## zinc-blende GaAs (F-43m), Cl substituting for As, 1 in 27
DFT-r2SCAN results
lattice parameter along the a axis: 5.701 angstrom
average distance from the impurity site to the 4 nearest atoms: 2.707 angstrom
ΔV/V (per-atom volumes): 1.832 %

## TiSnSi$_{2}$O$_{8}$ (Pmmm, No. 47)
revTPSS results
V/N: 9.8 A^3/atom

## TiNb$_{2}$WAl$_{12}$ (Cmm2, No. 35), C$_\text{i}^{0}$, 48-atom cell, chemical potentials of the pure elements
SevenNet-0 (machine-learned potential) results
formation energy E$_{f}$: 0.69 eV

## Zr4HF3 (I-42m)
SevenNet-0 (machine-learned potential) results
remark: doubtful: it relaxed to a cell whose proportions differ from the given one's by over 8%
V/N: 15.9 A^3/atom

## BaIrRhB$_{2}$(100) slab (I$\bar{4}$m2, No. 119), t$_{film}$ = 3.9 Å
DFT-HSE06 results
calculated energy gap: 0.00 eV

## TaNbMo2As8 (Pm)
DFT-r2SCAN results
calculated energy gap: 0.00 eV

## L21 NbNi$_{2}$Sn
r2SCAN+rVV10 results
formation enthalpy: -0.22 eV per atom

## CuZnAs(0001) slab (P$\bar{3}$m1, No. 164), t$_{film}$ = 7.2 Å
MVS results
electron work function: 5.39 eV

## Ni$_{3}$Ag$_{5}$Au$_{4}$In$_{4}$ (P$\bar{4}$3m, No. 215)
v2-sregTM results
remark: doubtful
n at 193 nm: 1.209
optical constant k at λ = 193 nm: 1.586

## MoNi$_{2}$Si$_{2}$(100) slab (P4/mbm, No. 127), t$_{film}$ = 13.4 Å
DFT-PBEsol results
electron work function: 5.19 eV

## La$_{2}$Hf$_{2}$O$_{5}$Se$_{2}$(101) slab (I4/mmm, No. 139), t$_{film}$ = 12.0 Å
DFT-HSE06 results
ionization potential (IP): 4.42 eV

## BiInF$_{6}$ (R$\bar{3}$, No. 148), V$_\text{In}^{0}$, simulation box of 32 atoms
DFT-r2SCAN results
total magnetic moment per cell: 3 μ_B
maximum site-projected spin moment: 0.281 μ_B